potassium fluoride (KF) [#225], +2% uniaxial deformation along [001] | HSE06 | calculated lowest direct bandgap 8.186 eV [observed: unstrained KF (Fm-3m): band gap = 11.0 eV]
ruthenia (RuO₂) [#136], (001) biaxial strain, ε = +2% | PBEsol | density of states within about 0.2 eV of the Fermi energy 0.664 states/eV per atom | strain-induced change in total energy 9.967 meV atom⁻¹ | average in-plane stress (tensile positive) 7.572 GPa
tantalum monophosphide (TaP) [#187] | PET-MAD-S 1.6 (machine-learned potential) | G_Hill 112.0 GPa | Hill-averaged Young's modulus 273.4 GPa | elastic modulus C11 247.3 GPa | elastic modulus C12 77.79 GPa | elastic modulus C13 126.4 GPa | elastic modulus C33 366.9 GPa
Al3As2Sb [Cm], +3% biaxial strain in the (001) plane, other dimensions held | r2SCAN (remark: doubtful) | me* 0.37 mₑ
ScS [Fm-3m], on the lattice of LaS | WC | bulk modulus K 8 GPa
TiHfCN [P4/mmm], +2% biaxial strain in the (001) plane | r2SCAN | average volume per atom 11.4 Å³/atom
Sn₂CGe [#156] | PBE | ΔHf 0.61 eV atom⁻¹
Al₃B₅N₈ [#5] | PET-OMat-S (machine-learned potential) | ΔHf -1.07 eV atom⁻¹
ordered InP₀.₅Sb₀.₅ [#8], (001) biaxial strain, ε = -1.5% | PBEsol | density of states within about 0.2 eV of the Fermi energy 0.400 states/eV per atom
MoSeTe [P-6m2], +3% shear strain between [11-20] and [0001] | rVV10 | calculated lowest direct bandgap 0.475 eV
FeCoO2 [P4/mmm], +1.5% biaxial strain in the (001) plane | PBEsol (remark: not the ground state) | lattice parameter a 3.034 Å | c-axis lattice parameter 4.127 Å | volumetric mass density 6.415 g/cc | mean NN distance 2.063 Å | shortest center-to-vertex distance in the Fe coordination polyhedron 2.063 Å | longest Fe–neighbour distance in the first coordination sphere 2.146 Å
GeSb₂SeTe₃, 2D sheet | optB88-vdW | calculated lowest direct bandgap 0.753 eV
EuSrVO₄ [#107] | PBEsol | maximum atom-resolved spin moment 6.416 μ_B
NbV₃Si₃Ge [#6] | PBE (remark: doubtful: it includes the strain energy of another functional's geometry) | ΔHf -0.27 eV atom⁻¹
BaPbHfZrO₆ [#47] | r2SCAN | calculated bandgap energy 3.94 eV
NbNiAl₂ [#119], (001) biaxial strain, ε = +1.5% | MACE-MPA-0 (machine-learned potential) | softest optical mode frequency at q = 0 (negative if unstable) 123.9 cm^-1
IrNiSi2 [Pmn21] | PET-OMat-S (machine-learned potential) | softest optical mode frequency at q = 0 (negative if unstable) 94.41 cm^-1
HfSi7C8 [R3m] | r2SCAN | volumetric mass density 4.448 g/cc | mean NN distance 1.902 Å | lattice parameter a 3.133 Å | c-axis lattice parameter 62.09 Å | mean distance d_avg of the 4 nearest atoms from the Hf site 2.092 Å
ordered InP₀.₅As₀.₅ [#216] | MACE-MPA-0 (machine-learned potential) | G_Hill 24.12 GPa | Hill-averaged Young's modulus 63.85 GPa | maximum phonon frequency at Γ (simulation cell) 308.1 cm^-1 | energy relative to the R3m ordering 0.263 meV atom⁻¹ | Poisson's ratio (Voigt–Reuss–Hill average) 0.324 | Vickers hardness (empirical model) 3.642 GPa
HfTi₂VSi₄ [#25] | PBEsol | lattice parameter a 3.572 Å | b-axis length 7.380 Å | c-axis lattice parameter 4.521 Å | volumetric mass density 6.096 g/cc | mean NN distance 2.561 Å
ordered Sn₀.₇₅Si₀.₂₅O₂ [#12] | LDA | calculated lowest direct bandgap 1.036 eV
BaBiO₂Cl [#63] | LDA (remark: without LO-TO splitting) | highest Γ-point phonon frequency 560 cm^-1
Tl2TeI6 [Fm-3m] | r2SCAN | ΔHf -0.55 eV atom⁻¹
aluminium antimonate (AlSbO₄) [#152] | PBE | lattice parameter a 5.328 Å | c-axis lattice parameter 12.00 Å | volumetric mass density 3.592 g/cc | mean NN distance 1.789 Å | shortest center-to-vertex distance in the Sb coordination polyhedron 1.887 Å | longest Sb–neighbour distance in the first coordination sphere 1.894 Å
In₄SSe₂Te₃, 2D sheet | HSE06@PBE | calculated lowest direct bandgap 0.894 eV
RbSO2F [P21/m], +2% biaxial strain in the (001) plane | mBJ (remark: doubtful) | me* 2.13 mₑ
Fe2HgP2O8 [Fddd] | r2SCAN | maximum atom-resolved spin moment 3.690 μ_B
TiTaO4 [P-4m2] | MACE-MPA-0 (machine-learned potential) | average volume per atom 10.5 Å³/atom
NaBe₂BO₃F₂ [#155] | GW (G0W0 from PBE) | calculated lowest direct bandgap 8.786 eV
SrV₄O₁₀ [#2] | r2SCAN | maximum atom-resolved spin moment 0.930 μ_B
Sc₆GaN₇ [#12] | SevenNet-0 (machine-learned potential) (remark: without LO-TO splitting) | highest Γ-point phonon frequency 656 cm^-1
tetragonal perovskite lead(II) titanate, (001) biaxial strain, ε = +2.4% | PBEsol (remark: doubtful) | softest optical mode frequency at q = 0 (negative if unstable) -49.25 cm^-1